CaGe2O5 (space group P-1)
functional: r²SCAN
calculated energy band gap: 3.03 eV

CaCu3Os4O12 (space group Im-3)
functional: SCAN
magnetic moment: 0.38 μB/atom

GaAl2N3 (space group Cm), +1.2% biaxial strain in the (001) plane
functional: CHGNet 0.3.0 (machine-learned potential)
total energy per atom referenced to zero strain: 2.547 meV atom⁻¹
mean in-plane stress σ∥ (positive = tensile): 3.053 GPa

ZrNb3O8 (space group Cm)
functional: GGA-PBE
mass density: 4.862 g/cc
mean nearest-neighbour (NN) spacing: 1.961 Å
unit cell dimension a: 12.66 Å
b: 4.024 Å
cell parameter along the c axis: 6.954 Å
lattice parameter β (conventional cell): 106.2 deg